{"formula": "KAuTe", "sg": "P6_3/mmc", "case": "Pb(Au) defect, 5.56% Pb", "xc": "r2SCAN meta-GGA", "unit-cell parameter a [Å]": 4.739, "c-axis length [Å]": 9.805, "mean distance between the dopant and its 3 nearest neighbours [Å]": 3.033, "ΔV_atom/V_atom [%]": 1.252}
{"formula": "NbIr", "sg": "P4/mmm", "case": "Rh(Nb) defect, 12.5% Rh", "xc": "DFT (PBEsol)", "average DOS within approximately ±0.4 eV of the Fermi level [states/eV per atom]": 0.812}
{"formula": "LaRu2GeSi(1 0 0) slab", "sg": "I4mm", "case": "6.3 Å film", "xc": "r2SCAN meta-GGA", "average DOS within approximately ±0.2 eV of the Fermi level [states/eV per atom]": 0.672}
{"formula": "CsNa2CuO2", "sg": "I4/mmm", "case": "V(Cs)^{×} defect, 30-atom cell, from the pure elements", "xc": "DFT-LDA", "remark": "doubtful: it includes the strain energy of another functional's geometry", "defect formation enthalpy ΔHf [eV]": 1.87}
{"formula": "TiMo3Al12", "sg": "Cm", "case": "W substituting for Mo (site 1 of 3), 1 in 6", "xc": "HSE06 hybrid DFT", "substitution energy E_sub [eV]": 0.62}
{"formula": "VPd2Cu(1 1 0) slab", "sg": "P4/mmm", "case": "7.7 Å film", "xc": "DFT (PBEsol)", "calculated E_gap [eV]": 0.00}
{"formula": "Ba2SrMg", "sg": "P4/mmm", "xc": "r2SCAN meta-GGA", "unit-cell parameter a [Å]": 4.410, "c-axis length [Å]": 10.76, "density [g/cm3]": 3.067, "mean NN distance [Å]": 3.926, "smallest interatomic separation [Å]": 3.765}
{"formula": "Cs2PbF6", "sg": "P-3m1", "case": "Pb(i)^{×} defect, 27-atom cell", "xc": "optPBE-vdW", "calculated width of the largest electronic gap close to EF [eV]": 2.801, "calculated E_LUMO − E_HOMO [eV]": 1.256}